Computed values

With scalar-relativistic r2SCAN, we obtain for an isolated pair of neutral F and Sr atoms (lowest electronic state found, spin-unrestricted) a ⟨S²⟩ at 0.15 Å of 0.75, a ⟨S²⟩ at 0.2 Å of 0.75, a ⟨S²⟩ at 0.25 Å of 3.75, a ⟨S²⟩ at 0.3 Å of 3.75, a ⟨S²⟩ at 0.35 Å of 0.75 and a ⟨S²⟩ at 0.4 Å of 0.75.

Calculations on vacant O site near the boundary between non-crystalline HfO2 and non-crystalline InGaZnO4 (site with 1 Ga, 2 Hf and 1 Zn neighbors in amorphous HfO2, 0.8 Å away from interface 1) with HSE06 (remark: one site in one model; one charge is only metastable; includes a wider rearrangement of the stack; not converged with the cell's size; this method missed its lab check) yield a Fermi level above the amorphous InGaZnO4 VBM at which charge states +1 and 0 have equal formation energy of 3.26 eV, an energy from the +1/0 transition level up to the amorphous InGaZnO4 CBM of -0.63 eV, a Fermi level above the amorphous HfO2 VBM at which charge states +1 and 0 have equal formation energy of 2.97 eV and an energy from the +1/0 transition level up to the amorphous HfO2 CBM of 2.58 eV.

Calculations on a Li interstitial defect (Li_i) in cubic InP (F-43m) (charge state +1) with HSE06 yield an isotropic on-site force constant of Li of 2.6 eV/Å².

With rev-vdW-DF2, we obtain for solid Al(tmeda)H3 (P21/c chain phase, primitive cell of 4 formula units) a crystal density of 1.013 g/cc, a unit cell dimension along the unique axis of 10.010 Å and a wavenumber of the lowest-lying optical phonon at the Brillouin zone center of 27 cm⁻¹.